When Al3Y9O2 in P-3m1, no. 164 is calculated with r²SCAN, the mean Bader basin volume V_Bader of Y is 19.5 Å³, the mean Bader basin volume V_Bader of Al is 39.8 Å³ and the mean Bader basin volume V_Bader of O is 12.7 Å³. When TcCdF6 in R-3, no. 148 is calculated with r²SCAN, the mean Bader basin volume V_Bader of Cd is 14.3 Å³, the mean Bader basin volume V_Bader of Tc is 10.4 Å³ and the mean Bader basin volume V_Bader of F is 15.1 Å³. When GaInGeF6 in P3m1, no. 156 is calculated with r2SCAN+rVV10, the mean Bader basin volume V_Bader of In is 29.9 Å³, the mean Bader basin volume V_Bader of Ga is 6.6 Å³, the mean Bader basin volume V_Bader of Ge is 18.0 Å³ and the mean Bader basin volume V_Bader of F is 15.0 Å³. We ran r²SCAN on Mg3NaK4F12 in Im-3m, no. 229 and found that its mean Bader basin volume V_Bader of K is 17.9 Å³, its mean Bader basin volume V_Bader of Na is 6.9 Å³, its mean Bader basin volume V_Bader of Mg is 4.4 Å³ and its mean Bader basin volume V_Bader of F is 14.7 Å³. When FeTa3Zr2 in P63/mmc, no. 194 is calculated with r²SCAN, the mean Bader basin volume V_Bader of Zr is 15.9 Å³, the mean Bader basin volume V_Bader of Ta is 20.8 Å³ and the mean Bader basin volume V_Bader of Fe is 18.2 Å³. When ordered ZrGe0.25Si0.75 in Pm, no. 6 is calculated with r²SCAN, the mean Bader basin volume V_Bader of Zr is 15.2 Å³, the mean Bader basin volume V_Bader of Ge is 21.3 Å³ and the mean Bader basin volume V_Bader of Si is 20.5 Å³. When C14H18O12S2Zn in P-1, no. 2 is calculated with r2SCAN+rVV10, the mean Bader basin volume V_Bader of Zn is 8.8 Å³, the mean Bader basin volume V_Bader of H is 3.4 Å³, the mean Bader basin volume V_Bader of C is 9.3 Å³, the mean Bader basin volume V_Bader of O is 16.7 Å³ and the mean Bader basin volume V_Bader of S is 13.3 Å³. We ran r2SCAN+rVV10 on C34H24F6MnN4O8 in P-1, no. 2 and found that its mean Bader basin volume V_Bader of N is 14.5 Å³, its mean Bader basin volume V_Bader of H is 5.0 Å³, its mean Bader basin volume V_Bader of Mn is 10.2 Å³, its mean Bader basin volume V_Bader of C is 9.3 Å³, its mean Bader basin volume V_Bader of O is 16.8 Å³ and its mean Bader basin volume V_Bader of F is 15.6 Å³.